## Rb2CaH4 [I4/mmm], -2% biaxial strain in the (110) plane
PBEsol results
remark: without LO-TO splitting
top zone-centre optical mode: 1200 cm^-1

## BiPd [P63/mmc]
PBEsol results
DOS within ~0.2 eV of EF: 0.480 states/eV per atom
average Fermi velocity: 8.575 10⁵ m/s